- TiN(001)/m-HfO2(010)/TiN(001) stack with 3.7 extra O atoms per nm², Hf atom (bonded to 6 O at 1.99 to 2.27 Å; 3.4 Å from the defect's centre; 3.5 Å into the monoclinic HfO2(010) from the electrode's outer plane) at La on Hf's site (2.8 Å into the monoclinic HfO2(010) from the electrode's outer plane) in a stack: LAK ΔSCF on r2SCAN geometries (remark: atoms' shifts narrowly missed their lab check; one small model of the interface; the oxide's binding energies are probably too high) difference of the Hf 4f binding energy from that of gaseous HfF4 (the solid's counted from the Fermi level, and the gas's from the vacuum level) -8.82 eV